Simulation summary

| compound | space group | method | result |
|---|---|---|---|
| Fe3Co2Al | P-3m1 | r²SCAN | density 7.48 g/cm³; energy above competing phases 25 meV/atom; cohesive energy 4.75 eV/atom; states at Fermi level 0.38 per eV per atom |
| Sn3Ge | P2/c | r²SCAN | volume 33.0 Å³ per atom |